Simulation summary

Ga-Zn-O in the amorphous phase (Ga:Zn at. ratio 5:1), O atom (bonded to 3 Ga at 1.82 to 2.22 Å), defect-free, melt-quenched sample 1; r2SCAN meta-GGA (remark: such values missed their lab check; a learned potential made the glass); C_Q (e²qQ/h) of ¹⁷O 5.28 MHz; EFG asymmetry parameter η 0.49
Ga-Zn-O in the amorphous phase (Ga:Zn at. ratio 1:2), O atom (bonded to 1 Ga and 3 Zn; 2.85 Å from the defect) at an O vacancy holding one H (charge +1; as H on metal; the missing O was bonded to 2 Ga and 1 Zn; nearest metals Ga at 1.8 Å, Zn at 1.9 Å, Zn at 2.5 Å, Ga at 3.2 Å and Zn at 3.6 Å); LAK on r2SCAN geometries (remark: such values missed their lab check; a learned potential made the glass; includes a lasting rearrangement of the glass); C_Q (e²qQ/h) of ¹⁷O 1.66 MHz